First-principles data

| crystal | symmetry | functional | result |
|---|---|---|---|
| TaHfSe4 | P-6m2, #187 | rev-vdW-DF2 | formation energy -1.0 eV atom⁻¹ |
| Fe4Co2PtNi | Amm2, #38 | GGA-PBE | calculated VBM–CBM gap 0.0 eV |